DFT results

Compound; Symmetry; Case; expt.; Method; Remark; Result
orthorhombic Rb2UO4 (rubidium uranate); Cmmm, orthorhombic; -; Rb2UO4 (I4/mmm): formation enthalpy = -1922.7 kJ/mol (298.15 K, solution calorimetry); r2SCAN+D4; doubtful: it includes the strain energy of another functional's geometry; formation energy per atom -2.76 eV atom⁻¹
hexagonal ZrPd2Sb; P63/mmc, hexagonal; -; -; r²SCAN; -; "N(E) within ~0.2 eV of EF 0.572 states/eV per atom; Voigt–Reuss–Hill shear modulus 41.36 GPa; Young's modulus (Voigt–Reuss–Hill average) 113.5 GPa; elastic constant C11 221.3 GPa; elastic constant C12 154.9 GPa; elastic constant C13 103.7 GPa"
tetragonal TaW6Mo; P4/mmm, tetragonal; -; -; SevenNet-0 (machine-learned potential); without LO-TO splitting; maximum zone-center phonon frequency (no LO-TO splitting) 161 cm^-1
rhombohedral PrAuO3; R-3c, rhombohedral; -; -; r²SCAN; -; "N(E) within ~0.2 eV of EF 1.173 states/eV per atom; spin polarization near the Fermi level 84.28 %; maximum atom-resolved spin moment 1.851 μB"
trigonal CdZrN2; P3m1, trigonal; -; -; PBEsol; -; atomic volume 13.6 Å^3/atom
Sc5Bi4Se; I4/m; -; -; r²SCAN; -; "ρ 7.320 g/cm3; mean nearest-neighbor separation 2.895 Å; length of lattice vector a 9.331 Å; lattice parameter c 5.938 Å; mean distance d_avg of the 6 nearest atoms from the Bi site 2.979 Å"
CaZnAsI; R-3m; +3.6% shear strain between [1-100] and [0001]; -; SOGGA; -; CBM effective mass 0.13 m₀
triclinic C18H10F3NO6S4; P-1, triclinic; at 1 GPa; -; rVV10; doubtful; directionally averaged hole effective mass (harmonic mean) 6.512 m₀
tetragonal Pb4HgSe2Te3; I4mm, tetragonal; -; -; r²SCAN; -; atomic volume 32.0 Å^3/atom
hexagonal PtCu6In; P-6m2, hexagonal; -; -; RPA@r2SCAN; -; formation energy per atom -0.10 eV atom⁻¹
rhombohedral InAlO3; R3c, rhombohedral; -1% biaxial strain in the (0001) plane; -; PBEsol; -; atomic volume 10.1 Å^3/atom
rhombohedral Sc4CdCu2Zn; R-3m, rhombohedral; -; -; BEEF-vdW; -; computed band gap Eg 0.00 eV
LiIr2CuO6; R3; -; -; MACE-MPA-0 (machine-learned potential); -; "elastic constant C44 81.22 GPa; Hill-averaged Poisson ratio 0.361; polycrystalline longitudinal sound velocity 5.267 km s⁻¹; speed of sound (shear waves, polycrystal) 2.459 km s⁻¹; Debye temperature from elastic constants 379.2 K"
CS2; P63/mmc; -; -; rVV10; -; atomic volume 14.4 Å^3/atom
trigonal Hf2PdNi3Al2; P3m1, trigonal; -1.5% uniaxial strain along [11-20]; -; PBEsol; -; atomic volume 14.6 Å^3/atom
tetragonal ScPTe; P4/nmm, tetragonal; on the lattice of ScAsTe; -; r2SCAN+SOC; -; N(E) within ~0.2 eV of EF 0.394 states/eV per atom